First-principles data

[HSE06] orthorhombic Fe1 Ga12 Ru3 (space group Amm2, #38), (001) plane strained biaxially by +2.4%: lattice constant a = 6.804 Å, lattice constant b = 9.252 Å, lattice constant c = 8.946 Å, density = 7.051 g/cm³, mean distance to the nearest neighbour = 2.439 Å, shortest distance from Ru to its first shell of neighbours = 2.389 Å
[PBEsol] zinc blende CdS (space group F-43m, #216), shear strain of +3% between the [110] and [001] directions: calculated smallest direct gap = 0.910 eV [experiment: unstrained CdS (sphalerite, F-43m): band gap = 2.42 eV (298 K)]
[GFN1-xTB (tight binding)] hexagonal Mo3 Se8 W1 (space group P-6m2, #187), uniaxially strained by +1.5% along [11-20], zero transverse strain (remark: doubtful: it relaxed to a cell whose proportions differ from the given one's by over 8%): calculated smallest direct gap = 1.080 eV
[SevenNet-0+D3(BJ) (machine-learned potential)] monoclinic Ge1 O6 Sn1 Zr1 (space group Cm, #8): bulk modulus = 141 GPa